Simulation summary

crystal; symmetry; system; functional; result
MgCdHF3; Cmcm; at 3 GPa; DFT-PBEsol; "lattice constant a 6.870 Å; lattice constant b 6.377 Å; lattice constant c 6.587 Å; density 4.482 g/cm³; mean distance to the nearest neighbour 1.880 Å; shortest distance from H to its first shell of neighbours 1.760 Å"
WMo3Si8; C2/m; -; DFT-r2SCAN; "lattice constant a 8.448 Å; lattice constant b 3.206 Å; lattice constant c 12.40 Å; density 7.195 g/cm³; mean distance to the nearest neighbour 2.585 Å; β of the conventional cell 106.8 °"